Calculated properties

crystal & symmetry & method & VRH shear modulus G [GPa] & aggregate Young's modulus Y (VRH) [GPa] & C11 [GPa] & C12 [GPa] & C13 [GPa] & C33 [GPa] \\
\hline
Sc$_5$Zn$_4$Al & #123 & PET-MAD-S 1.6 (machine-learned potential) & 43.80 & 109.3 & 107.3 & 53.62 & 55.17 & 105.8 \\